We ran r2SCAN+rVV10, for the best-conducting or the mean polarisation on YThTe4Cl in I4mm, No. 107 and found that its lowest plasmon energy (best-conducting or mean polarization) is 15.92 eV.
When BaNi2Sb2 in I4/mmm, No. 139 is calculated with r2SCAN, for the best-conducting or the mean polarisation, the lowest plasmon energy (best-conducting or mean polarization) is 12.20 eV.